Computed values

crystal & symmetry & case & theory & remark & result \\
\hline
monoclinic RbZn$_2$I$_5$ & C2 & - & SevenNet-l3i5 (machine-learned potential) & - & shear modulus (Hill average) 3.17 GPa; Young's modulus (Hill average) 8.32 GPa; Poisson's ratio (Hill average) 0.311; longitudinal speed of sound in a polycrystal 1.717 km/s; transverse speed of sound in a polycrystal 0.899 km/s; elastic Debye temperature 84.20 K \\
trigonal Mo$_2$TiSe$_6$ & P$\bar{3}$1m & - & r2SCAN+rVV10 & - & calculated band gap 0.00 eV \\
Pt5Ni7 & P2 & - & r2SCAN & doubtful: it includes the strain energy of another functional's geometry & formation energy -0.09 eV per atom \\
rhombohedral HfSHCl & R3m & - & PBE0 & - & calculated smallest direct gap 4.145 eV \\
orthorhombic Na$_2$AlF$_5$ & Immm & - & PBEsol & doubtful & hole mass (harmonic mean over directions) 3.324 m_e \\
tetragonal ordered Zr$_{0.5}$Ti$_{0.5}$Ir$_2$Cu & P4/mmm & +2% biaxial strain in (100), no Poisson relaxation & r2SCAN & - & mean distance to the nearest neighbour 2.706 Å; shortest distance from Zr to its first shell of neighbours 2.771 Å; longest distance from Zr to its first shell of neighbours 2.834 Å \\
Be2Zn5S7 & R3m & +3% biaxial strain in the (0001) plane & Hartree-Fock & - & calculated band gap 10.51 eV \\
Pb4HgTe5 & I4/mmm & - & r2SCAN & - & formation energy -0.39 eV per atom \\